{"compound": "Hg3ZnS4", "space_group": "Cm", "system": "(010) surface, 8.1 Å film", "method": "HSE06", "E_vac − E_VBM [eV]": 6.3}
{"compound": "YAgSe2", "space_group": "P-3m1", "system": "(11-20) surface, 12.1 Å film", "method": "PBEsol", "E_vac − E_VBM [eV]": 5.2}
{"compound": "ordered In₀.₇₅Ga₀.₂₅P₀.₂₅Sb₀.₇₅(0 1 0)", "space_group": "No. 8", "system": "d_slab = 4.4 Å", "method": "r²SCAN", "E_vac − E_VBM [eV]": 5.1}
{"compound": "Ga2TeS", "system": "sheet", "method": "PBEsol", "E_vac − E_VBM [eV]": 5.5}